DFT results

According to DFT (r2SCAN), triclinic W3ZnK4O12 (space group P-1, no. 2) has a calculated least direct gap of 5.05 eV and a calculated band gap with spin-orbit coupling of 4.98 eV.
According to r2SCANh, triclinic Ti2Sc2O7 (space group P-1, no. 2) has a calculated least direct gap of 4.21 eV, a density of 4.05 g/cm³ and an energy above competing phases of 36 meV/atom.